Simulation summary

r2SCAN+rVV10 run on OH-covered amorphous InGaZnO4 (6.9 nm⁻²), etch step HBr(g) → Br (held as an anion, near the surface but with no covalent bond to it) + H (on 1 O) (HBr splitting its H-Br bond, starting over Ga and O), 1.16 nm² surface cell (remark: not checked against measurements; no saddle was found; one patch of a glass that a learned potential made; the surface is metastable, as it has a lower form) finished: barrier height measured from the initial state of the reaction path = 0.00 eV
RPBE on rescaled rev-vdW-DF2 geometries run on Al_Co in CoSi(100) (Co/Si-terminated, site depth 4.3 Å) (remark: the same calculation in rev-vdW-DF2 missed its lab check on pure metals; the clean slab may be magnetic) finished: substitution energy of Al for Co relative to solid Al and ferromagnetic bulk Co = 1.57 eV
r2SCAN+rVV10 run on methyl-terminated OSG (SiCOH) with Me/Si ≈ 0.33 (Si30C10O55H30 cell), one HF molecule, at the bottleneck of one simulation cell, in a ring of 10 Si and 10 O, centered 2.62 Å from the nearest atom of the unperturbed glass, shortest contact H–H 2.14 Å (remark: not checked against measurements; the glass is a bond-switching model) finished: activation energy for permeation, from the gas phase to the top of the easiest path through the glass = -0.25 eV, diffusion energy barrier ΔE_diff (top of the easiest pathway through the glass, with the lowest-energy site as zero) = 0.32 eV, ZPE-corrected minus uncorrected permeation barrier = 0.04 eV
r2SCAN meta-GGA run on wurtzite gallium mononitride, rhodium atom occupying a gallium lattice site (Rh_Ga), total spin moment of 1 μB in the +1 charge state and 2 μB in the 0 charge state (remark: this method missed its lab check) finished: (+1/0) charge transition level above the VBM = 1.08 eV, (+1/0) charge transition level below the CBM = 1.29 eV
r2SCAN+rVV10 run on Au(100) substrate with a pseudomorphic Al coating, 2-monolayer film finished: Φ = 4.59 eV, min. distance, first deposited layer to substrate gold atoms = 2.70 Å, average Bader charge of the first-layer atoms = 0.98 e, magnitude of the Hirshfeld spin moment per top-layer atom = 0.00 μB
binary-encounter-Bethe (BEB) theory on Hartree-Fock orbitals with an ωB97M-V threshold run on gaseous 2-C5F8, name: octafluoro-2-pentyne finished: σ_max (total electron-impact ionization) = 13.9 Å²
r2SCAN+rVV10 + transition-state theory with a kT/h prefactor run on Si DB (Si2O≡Si•) near the Si(001)/nitrided SiO2/HfO2 interface, 0.4 Å into the Si from interface 4, the lower (001) face of Si against SiO2, total charge 0, reaction: Si• + H2 → Si-H + H (remark: one path at one site in one model; the released atom ends up bonded, not free; more than one step, with one saddle converged; the same calculation in HSE06 missed its lab check) finished: log10(k_forward [s⁻¹]), ZPE included, at 125 °C = 2.1, log10(k_forward [s⁻¹]), ZPE included, at 400 °C = 6.8
HSE06 on r2SCAN+rVV10 geometries run on monoclinic (P21/c) ZrO2 with La on 12.5% of the cation sites and compensating vacancies on 3.12% of the O sites, with the dopants filling adjacent cation planes in turn, normal to the polar phase's a axis, no external stress, supercell composition Zr28La4O62 (remark: not checked against measurements; a more distorted form of the stress-free polar phase is lower) finished: highest occupied level relative to that of the polar Pca2_1 phase, aligned at the anions = -0.13 eV, ΔEC relative to the polar Pca21 phase (aligned at the anions) = -0.43 eV
transition-state theory on r2SCAN+rVV10 run on amorphous Si3N4 with 4.3 NH2 and 4.3 NH per 100 Å² of surface, reaction [C7H5O2]* + Ru(tmm)(CO)3 → [C7H5O2]Ru(tmm)(CO)2* + CO (Ru(tmm)(CO)3 = tricarbonyl(trimethylenemethane)ruthenium) at a full inhibitor layer of benzoic acid (bound by PhCOOH + NH2* → C7H5O2* + NH3; 4.3 per nm²), less one molecule per cell,, in-plane cell area 1.16 nm², pressure of the gas 10 Pa (remark: not checked against measurements; its edge-sharing tetrahedra may be unusually reactive; one patch of a glass that a learned potential made; the slab has a lower form; with estimated vibrations) finished: lg(r_net / s⁻¹) per site, competing pathways excluded, T = 150 °C = -16.9, lg(r_net / s⁻¹) per site, competing pathways excluded, T = 250 °C = -13.7, lg(r_net / s⁻¹) per site, competing pathways excluded, T = 350 °C = -11.5
r2SCAN+rVV10 run on (0001)-oriented wurtzite AlN between short-circuited (110)-oriented IrAl electrodes, 8 cation planes thick, CsCl-type IrAl strained to fit the film, abrupt single-domain model, polarized from bottom to top, with one N moved from the film's outermost layer into the electrode at the top interface, one per 83 Å², neutral cell (remark: not checked against measurements; the electrode is strained by up to 5.8%) finished: d(vacancy–nearest N) after relaxation = 2.90 Å, d(vacancy–nearest Ir) after relaxation = 2.66 Å, d(vacancy–nearest Al) after relaxation = 1.75 Å, distance from the moved N to the nearest Ir (after relaxation) = 2.06 Å, distance from the moved N to the nearest Al (after relaxation) = 1.86 Å
LC-ωPBE-D3(BJ)/SMD//B3LYP-D4 with no outer waters and a literature proton hydration energy run on equilibrium C3H5O3⁻(aq) ⇌ C3H4O3²⁻(aq) + H⁺(aq), ligand, in any protonation state: L-lactate (remark: the same calculation in ωB97M-V/SMD missed its lab check; the method's mean absolute error on like measurements is 3.8 log units) finished: acid dissociation constant (pKa) at 25 °C = 29.1
r2SCAN-D4/SMD//B3LYP-D4 run on the aqueous cleavage of the Si-N bond of SiF3-N(SiH3)2 (a cluster model of silicon nitride) by HF with H3O⁺, 3 further explicit waters, etchant at 1 mol/L, its parts already together, associative path (remark: this method missed its lab check) finished: ΔG of the product complex vs. separated reactants (25 °C) = -34.5 kJ mol⁻¹
rev-vdW-DF2 run on adlayer of IrCp on Si-terminated IrSi(011) (axes b < a < c), surface cell area 1.57 nm² finished: work function of the adsorbate-covered surface at 0.6 per nm² = 4.25 eV, average Bader charge per adsorbate at a coverage of 0.6 nm⁻² = -0.43 e, work function of the adsorbate-covered surface at 1.3 per nm² = 3.91 eV, average Bader charge per adsorbate at a coverage of 1.3 nm⁻² = -0.49 e, work function of the adsorbate-covered surface at 1.9 per nm² = 3.69 eV, average Bader charge per adsorbate at a coverage of 1.9 nm⁻² = -0.52 e
HSE06 hybrid DFT run on monoclinic HfO2 [P21/c], B migration by the interstitial mechanism, path: the lowest for long-range travel along one line, charge +3 (remark: not checked against measurements) finished: migration barrier = 0.69 eV
PBE0-D3(BJ)/SMD//B3LYP-D4 with no outer waters run on aqueous conversion of [Fe(C5H7O2)(H2O)4]⁺ (octahedral, quintet, ligand bound by 2 carbonyl O) to [Fe(C5H7O2)(H2O)3]⁺ (trigonal bipyramidal, quintet, ligand bound by 2 carbonyl O), balanced by liquid water; ligand, in any protonation state: acetylacetonate (remark: not checked against measurements) finished: standard Gibbs free energy change at 25 °C = 10.2 kJ mol⁻¹
PBE0-D3(BJ)//ωB97X-D3(BJ) run on gas-phase dissociative electron attachment e⁻ + SiMe3(dmae) → SiMe2(dmae)⁻ + CH3, dmae: 2-dimethylaminoethoxo (remark: not checked against measurements) finished: thermochemical threshold at 0 K = 2.96 eV